| Crystal | Space group | Theory | Result |
|---|---|---|---|
| InI$_{2}$ | No. 52 | r2SCAN + spin-orbit coupling | r2SCAN gap with SOC 1.75 eV |
| LaNi2Zn4 | P42/mnm | r²SCAN | Zn 3d electron count per atom (filled states) 10; normalized first moment of the occupied Zn 3d projected density of states about E$_{F}$ -7.46 eV |
| Mg$_{2}$V$_{2}$O$_{7}$ | No. 12 | r2SCAN shifted to the HSE06 gap | RI (λ = 589 nm, ⊥ ab plane) 2.13; a-axis refractive index at 589 nm 2.14; refractive index along the b axis at 589 nm 2.14 |
| Rb$_{2}$CuCdF$_{6}$ | No. 123 | r²SCAN | cell volume per atom 15.3 Å3/atom |